Simulation summary

## monoclinic ordered ZnYCuAs₁.₅P₀.₅ (Cm), under biaxial strain of +2% in the (001) plane, other dimensions fixed
r²SCANh+SOC results
theoretical band gap: 0.58 eV

## rhombohedral ordered Sn₀.₂Si₀.₃Ge₀.₅ (R3m), sheared by +1.5% between the [0001] and [11̄00] axes
HSE06 results
theoretical band gap: 0.37 eV